Computed values

[r2SCAN] CuMg2GaS4 (I-4, tetragonal): magnetic moment = 0.00 μB/atom
[r2SCAN] Ba2NiH5 (P4/nmm, tetragonal): magnetic moment = 0.00 μB/atom
[r2SCAN+rVV10] ordered BeTe0.5Se0.5 (I-42d, tetragonal): magnetic moment = 0.00 μB/atom
[r2SCAN] Au5Tl (P6/mmm, hexagonal): magnetic moment = 0.00 μB/atom
[r2SCAN+rVV10] Zn3Al2Te6 (C2, monoclinic): magnetic moment = 0.00 μB/atom
[r2SCAN+rVV10] β-uranyl dihydroxide: magnetic moment = 0.00 μB/atom
[r2SCAN+rVV10] AgIn2Te3I (P1, triclinic): magnetic moment = 0.00 μB/atom
[r2SCAN+rVV10] chalcopyrite copper thiogallate: magnetic moment = 0.00 μB/atom
[r2SCAN] dicesium cerium hexachloride (P-3m1, trigonal): magnetic moment = 0.00 μB/atom
[r2SCAN] ordered ZnTe0.25Se0.75 (R3m, rhombohedral): magnetic moment = 0.00 μB/atom
[r2SCAN+rVV10] MgB2O4 (C2/c): magnetic moment = 0.00 μB/atom
[r2SCAN] LaNiSb (P63/mmc): magnetic moment = 0.00 μB/atom